First-principles data

Sr₄CrMoO₈ (Cmmm); LDA; calculated band gap 0.00 eV
SrLaZn₂Si₂ (11-20) (P-3m1), 4.2 Å thick film; r2SCAN; calculated band gap 0.00 eV
SbSeCl (P6₃mc), atomically thin sheet, 1 layer thick; r²SCAN+D3(BJ); calculated band gap 1.61 eV
Pt₂In₃ (10-10) (P-3m1), 11.8 Å thick film; MS0; calculated band gap 0.00 eV
Hf₂ZrPdNiCuAl₃ (Pm); HISS+SOC; calculated band gap 0.00 eV
Cs2Cd2SnTe4 (C2/m), (010) surface, 4.6 Å film; HSE06; calculated band gap 2.08 eV
Ag2SeO4 (Fddd), (001) surface, 9.4 Å film; r2SCAN; calculated band gap 1.25 eV
ordered In₀.₅Ga₀.₅P (11-20) (R-3m), 8.0 Å thick film; PBEsol; calculated band gap 0.88 eV; vs measured: In0.5Ga0.5P (phase not stated): band gap 1.83 eV (p-type)
Ti₂AlC (R3m); HISS; calculated band gap 0.00 eV; vs measured: Ti2AlC (MAX phase): band gap 0 eV (metallic, no gap)
Si₂Te₂I (P-1), atomically thin sheet, 1 layer thick; HSE12; calculated band gap 2.41 eV
BaMnP₂Se₈ (10-10) (P-3), 10.5 Å thick film; HSE06; calculated band gap 0.56 eV
PtAg4Cu3 (Pmmm); r²SCAN+SOC; calculated band gap 0.00 eV
InGaAl3As3Sb2 (C222); PBEsol; calculated band gap 0.71 eV
LaAuO (101) (P4/nmm), 10.6 Å thick film; HSE12s; calculated band gap 0.82 eV
MgCd4S3Te2 (I-4m2); HSE06; calculated band gap 1.74 eV
Ra₂Sn (Fm-3m); r²SCAN+SOC; calculated band gap 0.16 eV
Cu6GaSn (P-6m2); PBEsol; calculated band gap 0.00 eV
Pb2CdTe3 (Immm), (001) surface, 6.6 Å film; HISS; calculated band gap 0.32 eV
TiReMoS₃Se₃ (Cm); r²SCAN+rVV10; calculated band gap 0.00 eV
CaSbO4 (P-1), (100) surface, 15.4 Å film; HSEsol; calculated band gap 3.97 eV
VOF (vanadium(III) oxyfluoride) (P4₁2₁2); HSE12; calculated band gap 3.32 eV
Zr₃Ti₂Ag (P4/mmm); WC; calculated band gap 0.00 eV
MgSc₂Pt₂ (100) (P4/mbm), 7.5 Å thick film; PBEsol; calculated band gap 0.00 eV
V₅Mo₇ (C2/m); PBEsol+DMFT; calculated band gap 0.00 eV